Simulation summary

ωB97X-D3(BJ) predicts that the protolytic elimination of HF from TaH3F2 + H2 to form TaH4F in the gas phase has a length of the reacting Ta–F bond in the first reactant of 1.86 Å, a Mayer bond order of the reacting Ta-F bond in the first reactant of 1.06, a Ta Hirshfeld charge (first reactant) of 0.73 e, a d(H–H) of the reacting bond in the second reactant of 0.76 Å and a MBO(H–H) for the reacting bond in the second reactant of 1.00.